Computed values

| formula | symmetry | case | theory | result |
|---|---|---|---|---|
| NaZrAsO5 | C2/c | - | r²SCAN0+SOC | theoretical smallest direct gap 6.335 eV |
| Ba2MgSb2 | Cmc21 | on the lattice of Ba2MgBi2 | r2SCAN | theoretical smallest direct gap 1.320 eV |
| trigonal AcScTeO6 | No. 149 | -1% uniaxial strain along [0001] | HSE06 | theoretical smallest direct gap 4.870 eV; energy relative to the unstrained cell 0.549 meV/atom; uniaxial stress, positive in tension -1.191 GPa |
| rhombohedral Li4ZnAs2 | No. 166 | - | PBE0 | theoretical smallest direct gap 2.827 eV |
| orthorhombic Cd3STe2 | No. 44 | -2% biaxial strain in the (001) plane | AM05 | theoretical smallest direct gap 0.613 eV |
| rhombohedral HgSnCl6 | No. 148 | - | HSE06 | theoretical smallest direct gap 2.655 eV; hole mass (harmonic mean over directions) 1.552 m_e |
| orthorhombic Ca2MgTe2S | No. 71 | - | PBEsol | theoretical smallest direct gap 1.819 eV |
| trigonal Cd3Hg2Zn3S8 | No. 156 | at 4.5 GPa | RS-DDH | theoretical smallest direct gap 1.821 eV |
| orthorhombic BaCaBeSb2 | No. 36 | at 1 GPa | r²SCAN+SOC | theoretical smallest direct gap 0.501 eV |
| tetragonal BeCu2GeS4 | No. 121 | - | HSE06 | theoretical smallest direct gap 1.798 eV; hole mass (harmonic mean over directions) 0.484 m_e |
| rhombohedral Rb3YBr6 | No. 148 | - | LDA | theoretical smallest direct gap 4.210 eV |
| tetragonal K3InI4 | No. 139 | - | HSE06 | theoretical smallest direct gap 2.853 eV |
| GaAlAs2 | Cm | - | HISS | theoretical smallest direct gap 2.082 eV |
| rhombohedral TiSi3C4 | No. 160 | - | r2SCAN | theoretical smallest direct gap 1.789 eV |
| monoclinic Co2SbAsS2 | No. 4 | - | HSE06 | theoretical smallest direct gap 1.777 eV |
| BiSbSTeSe | Cm | -1% biaxial strain in the (100) plane | HSE06+D3(BJ) | theoretical smallest direct gap 0.629 eV |